First-principles data

Within r²SCAN on r²SCAN+rVV10 geometries, the adsorbed product of the step AlHMe2 → AlMe2* + H* on clean Al(111) surface (surface coverage 0.91 nm⁻²) (remark: the product may have lower forms) is found to have a work function with the adsorbate of 4.12 eV. Intact adsorbed WOCl4 on Ru(0001), with a quarter layer of O in hcp hollows (2×2) (coverage 0.99 per nm²) was studied in r²SCAN on r²SCAN+rVV10 geometries (remark: at best metastable, as a reacted form is lower), where its work function with the adsorbate equals 5.86 eV. Within r²SCAN on r²SCAN+rVV10 geometries, intact adsorbed Si(nPr)Cl3 on clean W(110) surface (surface coverage 0.88 nm⁻²) (remark: at best metastable, as a reacted form is lower) is found to have a work function with the adsorbate of 4.00 eV. Reacted CF2 (split into C (on N and Ta) and 2 × F (on Ta)) on TaN(100) (cubic, clean, distorted) (surface coverage 0.65 nm⁻²) was studied in r²SCAN on r²SCAN+rVV10 geometries (remark: the thin slab distorts; the surface is metastable, as it has a lower form; other products may be lower), where its work function with the adsorbate equals 3.99 eV. Within r²SCAN on r²SCAN+rVV10 geometries, reacted GeH4 (split into GeH (on Pt) and 3 × H (on Pt)) on clean Pt(111) surface (surface coverage 0.94 nm⁻²) (remark: other products may be lower) is found to have a work function with the adsorbate of 5.13 eV. Within r²SCAN on r²SCAN+rVV10 geometries, intact adsorbed NEt3 on clean Co(0001) surface (surface coverage 1.19 nm⁻²) is found to have a work function with the adsorbate of 3.41 eV. Within r²SCAN on r²SCAN+rVV10 geometries, the adsorbed product of the step TaCl5 → TaCl4* + Cl* on clean Ta(110) surface (surface coverage 0.81 nm⁻²) (remark: the product may have lower forms) is found to have a work function with the adsorbate of 4.39 eV. The adsorbed product of the step AlMe3 → AlMe2* + Me* on clean TiN(100) (surface coverage 0.86 nm⁻²) was studied in r²SCAN on r²SCAN+rVV10 geometries (remark: the program warned about the relaxation's electronic state; the product may have lower forms), where its work function with the adsorbate equals 3.35 eV.